Calculated properties

formula	symmetry	system	theory	theoretical bandgap [eV]	expt.
AlTlPAs	I41md, #109	-	MS2	0.0	-
HfMoS2Te2	P3m1	-	hybrid DFT (HSE06)	0.0	-
Ta6CAs5	Amm2	-	DFT (r2SCAN)	0.0	-
PbIn2	Fm-3m, #225	-	DFT-PBEsol	0.0	-
C6H18BGaO	P21/c	at 2 GPa	rVV10	5.5	-
PdPt2NiSc4	R-3m, #166	-	mBEEF	0.0	-
SiBi4Te7	P-3m1, #164	-	SCAN	0.5	-
YIn3Sc2N6	P3m1, #156	-	hybrid DFT (HSE06)	2.4	-
Cu3AgSe2	C2/m, #12	-	HISS	0.0	-
TiNb2Al	P42/mmc	-	hybrid DFT (HSE06)	0.0	-
BAlN2	Pca21, #29	+3% biaxial strain in the (001) plane, other dimensions held	HSE06@PBE	5.6	-
AgCu3	Pmmn, #59	-	hybrid DFT (HSE06)	0.0	-
bcc tantalum metal	-	-	PBEsol+SOC	0.0	band gap 0 eV (a metal, no gap)
Cs2NiBrCl5	I4mm	+2.4% biaxial strain in the (001) plane	DFT (r2SCAN)	0.7	-
Eu4Sb2O	I4/mmm, #139	-	HSEsol	0.0	-
Cd4PbS5	I4/mmm, #139	-	r2SCAN+rVV10	0.0	-